Simulation summary

Q: What does r2SCAN on HSE06 geometries give for cobalt at a substitutional site (Co(Si)) in elemental silicon (Si) (charge -1, spin 1, about Cs symmetry, nucleus: Si with 4 Si at 2.35 to 2.36 Å, 5.93 Å from the atom with the most spin, mean of 4 alike)?
A: The spin density integrated over the atom's Voronoi cell is 0.017 electrons.

Task: estimate the PBEsol on HSE06 geometries result for a vacant hafnium site adjacent to silicon substituting for hafnium (Va(Hf)–Si(Hf)) in monoclinic hafnium(IV) oxide (charge -3, spin 1/2, about C1 symmetry, nucleus: Hf with 7 O at 2.03 to 2.23 Å, 2.11 Å from the atom with the most spin).
Answer: spin density integrated over the atom's Voronoi cell -0.014 electrons

Task: estimate the DFT (r2SCAN) result for an O atom (bonded to 1 In, 1 Ga and 1 Zn; 2.93 Å from the defect) at an O vacancy (charge 0; the missing O was bonded to 1 In and 3 Zn; nearest metals In at 1.7 Å, Zn at 2.0 Å, Zn at 2.3 Å, Zn at 2.5 Å and Zn at 3.4 Å) in non-crystalline In–Ga–Zn oxide with [In]:[Ga]:[Zn] = 3:1:2 (remark: such values missed their lab check; a learned potential made the glass; it may ionize in a larger cell).
Answer: ¹⁷O quadrupole coupling constant (C_Q) 5.58 MHz and asymmetry parameter η of the electric field gradient tensor 0.57

Task: estimate the DFT (r2SCAN) result for an O atom (bonded to 2 In and 2 Zn at 1.95 to 2.24 Å) in non-crystalline In–Ga–Zn oxide with [In]:[Ga]:[Zn] = 5:1:6 (sample 2, generated by quenching, no defect introduced) (remark: such values missed their lab check; a learned potential made the glass).
Answer: ¹⁷O quadrupole coupling constant (C_Q) -2.42 MHz and asymmetry parameter η of the electric field gradient tensor 0.88

Task: estimate the rev-vdW-DF2//r2SCAN+rVV10 result for the reaction Zn* + 2 F* + 2 Hacac(g) → Zn vacancy + Zn(acac)2(g) + 2 HF(g) at a top Zn atom (originally bonded to 4 F and 1 O) on surface-fluorinated wurtzite ZnO(10-10), θ(F) = 11.9 nm⁻² (lateral cell area of 1.34 nm²) (remark: r2SCAN+rVV10 missed its lab check on which materials etch; the surface is metastable, as it has a lower form).
Answer: overall reaction energy, normalised to the number of atoms removed 1.42 eV

Task: estimate the HSE06 on r2SCAN geometries result for an O atom (bonded to 2 In and 1 Ga at 1.84 to 2.13 Å) in non-crystalline In–Ga–Zn oxide with [In]:[Ga]:[Zn] = 2:2:1 (sample 3, generated by quenching, no defect introduced) (remark: such values missed their lab check; a learned potential made the glass).
Answer: ¹⁷O quadrupole coupling constant (C_Q) 3.96 MHz

Task: estimate the LAK + Boltzmann transport with a constant relaxation time result for AgTe₃ in Im-3m, No. 229 (r2SCAN-optimized geometry) (remark: the same calculation in r2SCAN missed its lab check on Hall coefficients for a constant mean free path; without dispersion, so weakly bound layers or chains may lie too far apart; the lattice has imaginary phonons at 295 K in one or more functionals).
Answer: ordinary low-field Hall coefficient R_H at 295 K (negative for electrons) -1.79 ×10⁻¹⁰ m³/C

Q: What does r2SCAN+rVV10//rev-vdW-DF2 give for the reaction Mo(EtCp)2* + H* → Mo(EtCp)* + EtCpH* on Mo(110) (EtCpH: 1-ethylcyclopentadiene) (remark: the same calculation in rev-vdW-DF2 missed its lab check; the saddle is only one stage's, and another may be higher; DFT didn't follow the whole path)?
A: The E_a relative to separately adsorbed reactants is 1.92 eV.

Q: What does r2SCAN-D4//ωB97X-D3(BJ) give for the reactant complex of the gas-phase oxidative addition Rh(C2H4)Cp + CH4 → RhH(C2H4)(CH3)Cp (singlet) (remark: not checked against measurements)?
A: The H(298 K) − ΣH(free reactants, 298 K) is -35.6 kJ/mol.

Task: estimate the r2SCAN+rVV10 result for the etch step (*Ge)2(*GeH)GeH + HF(g) → (*Ge)2(*GeH)GeF + H2(g) (HF replacing H) on germanium (100) surface in the 2×1 reconstruction with one hydrogen atom at each end of every dimer (periodic slab with a lateral area of 1.28 nm²).
Answer: ZPE(TS) − ZPE(adsorbed reactant) -0.09 eV, zero-point energy correction to the TS energy with respect to the isolated reactants -0.05 eV, ΔZPE_ads (before reaction) 0.04 eV and ZPE correction to the reaction energy (separated reactants → separated products) -0.12 eV

Q: What does r2SCAN+rVV10 give for an S atom (in SH; bonded to H, and to Si of the surface) of reacted H2S (split into SH (on Si) and H (on Ge)) on Si₀.₅Ge₀.₅(100)-p(2×2) (clean, asymmetric-dimer model) (adsorption density 0.82 nm⁻²) (remark: one random arrangement of the alloy; other products may be lower)?
A: The r(S-H) is 1.35 angstrom, the sulfur–silicon bond distance to the surface is 2.15 angstrom and the Δz above the uppermost heavy atom of the adsorbate-free surface is 1.5 angstrom.

Task: estimate the HSE06 (relaxed in HSE06) + transition-state theory with r2SCAN prefactors result for interstitial H in amorphous In-Ga-Zn oxide (In:Ga:Zn = 1:4:1) (174-atom sample no. 3) (remark: a learned potential made the glass; the activation energy is too high, to judge by measurements).
Answer: log₁₀(D / cm² s⁻¹) in charge state +1 at 100 °C -19.4, log₁₀(D / cm² s⁻¹) in charge state +1 at 200 °C -15.7, log₁₀(D / cm² s⁻¹) in charge state +1 at 300 °C -13.3 and log₁₀(D / cm² s⁻¹) in charge state +1 at 400 °C -11.6

Task: estimate the DFT (PBEsol) result for rutile TiO2 with 1 Al for Ti and 1 F for O in 8 formula units (lowest arrangement found, (101) film clamped to the lattice of IrO2, space group P1, the ideal rutile cell's axes) (remark: the same calculation in PBEsol on the r2SCAN+rVV10 structure missed its lab check; for one orientation of the dopants).
Answer: ε_∞ along a 6.43, b-axis optical permittivity 6.23 and ε^∞_cc 7.37

Task: estimate the r2SCAN+rVV10 result for Al_Hf–V_O pair at the 180° (100) DW in polar o-phase HfO₂ (Pca2_1) (with the tetragonal pattern reversed and the polar layers in register, charge +1, defect at (0, 0, 0) and (-0.25, -0.25, 0.25) of the non-polar parent's cell, 3-fold O site, one defect per 51 Å² of wall) (remark: not checked against measurements; uncorrected for its images' field, which can attract the wall).
Answer: energy difference between the two domains (absolute value) 0.002 eV

Task: estimate the DFT (r2SCAN) result for an In atom (neighbours O at 2.06, 2.10, 2.12, 2.27, 2.32 and 2.58 Å; nearest metal Zn at 2.97 Å; 3.65 Å from the defect) at interstitial H (charge 0; as H on metal; nearest metals Zn at 1.8 Å, Zn at 1.8 Å, Ga at 2.5 Å, Zn at 2.9 Å and Zn at 3.0 Å) in non-crystalline In–Ga–Zn oxide with [In]:[Ga]:[Zn] = 1:1:2 (remark: a learned potential made the glass; the structure isn't a minimum in HSE06; this form is never the stable one in HSE06).
Answer: s-like net spin within the atom's PAW radius -0.001 electrons, n_p↑ − n_p↓ within the atomic PAW sphere -0.001 electrons and l = 2 spin population in the atom's PAW augmentation sphere 0.000 electrons

Task: estimate the PBE0-D3(BJ)/SMD//B3LYP-D4 with no outer waters result for the aqueous conversion of [TiO(CHO2)(OH)(H2O)3] (distorted octahedral, singlet, ligand bound by 1 carboxyl O) to [TiO(CHO2)(OH)(H2O)2] (square pyramidal, singlet, ligand bound by 1 carboxyl O) (balanced by liquid water; ligand, in any protonation state: formate) (remark: not checked against measurements).
Answer: change in standard Gibbs free energy at 25 °C -4.7 kJ/mol

Q: What does hybrid DFT (HSE06) give for GaN (wurtzite), Mg content 8.33% and Ti content 8.33% of cation sites (cell and ions relaxed to zero stress, single Ga₄₀Mg₄Ti₄N₄₈ SQS cell) (remark: not checked against measurements)?
A: The a-axis length is 3.211 angstrom and the c lattice parameter is 5.177 angstrom.

Task: estimate the r2SCAN+rVV10 result for polar orthorhombic (Pca21) HfO2 with Sr on 3.12% of the cation sites and compensating vacancies on 1.56% of the O sites ((111) film at +1% biaxial strain, one quasi-random Hf31SrO63 cell).
Answer: effective CN of Sr 6.3, d_mean(Sr), bond length 2.442 angstrom, effective CN of Hf 6.6, d_mean(Hf), bond length 2.134 angstrom, effective CN of O 3.3 and d_mean(O), bond length 2.135 angstrom

Task: estimate the r2SCAN with HSE06 band edges result for arsenic substituting for titanium (As(Ti)) in tetragonal barium metatitanate in P4mm, No. 99 (remark: the perfect host is probably unstable at 0 K; such peaks were too low in GaN; this method missed its lab check on levels).
Answer: peak emission energy E_em for hole capture at charge -1 (if radiative) 1.18 eV

Q: What does r2SCAN+rVV10 give for bulk rock salt (Fm-3m) AlN (remark: not checked against measurements)?
A: The volume per cation is 16.36 Å³ and the relative energy (bulk P63mc wurtzite taken as zero) is 289.1 meV per cation.

Q: What does DFT (r2SCAN) give for ZnO (wurtzite), Li content 25% and B content 25% of cation sites (cell and ions relaxed to zero stress, single Zn₂₄Li₁₂B₁₂O₄₈ SQS cell) (remark: not checked against measurements)?
A: The piezoelectrically stiffened longitudinal sound velocity along the c axis is 5.44 km s⁻¹.

Q: What does B2GP-PLYP-D3(BJ)//ωB97X-D3(BJ) give for the removal of SH from gaseous BBr₂(SH) to leave BBr₂ (remark: not checked against measurements)?
A: The BDE at 0 K is 4.40 eV.

Task: estimate the DFT (r2SCAN) result for H bound to the B vacancy in zirconium boride (ZrB₂) in P6/mmm, No. 191 (H in 1-fold B coordination) (remark: not checked against measurements).
Answer: vacancy trapping energy of interstitial hydrogen neglecting zero-point energy (positive when trapping is favorable) 1.88 eV and interstitial H–vacancy binding energy including zero-point energy (positive = attractive) 1.96 eV

Task: estimate the DFT (r2SCAN) result for silver substituting for cobalt (Ag(Co)) in cobalt disilicide (CoSi₂) in Fm-3m, No. 225 (rich limits from the elemental reference phases or the onset of spontaneous vacancy formation, neglecting secondary compound phases) (remark: not checked against measurements).
Answer: solution energy of Ag under Co-rich conditions, relative to bulk Ag 2.85 eV and solution energy of Ag under Si-rich conditions, relative to bulk Ag 1.62 eV